{"formula": "polar Pca2₁ phase of Hf0.5Zr0.5O2 with 6.25 cat.% Y and compensating vacancies on 1.56% of O sites", "case": "(111) film, in-plane biaxial strain +2%, a single quasi-random Hf15Zr15Y2O63 configuration", "xc": "r2SCAN+rVV10", "average Bader charge of Y [e]": 2.25, "average Bader charge of Hf [e]": 2.73, "average Bader charge of Zr [e]": 2.69, "average Bader charge of O [e]": -1.36}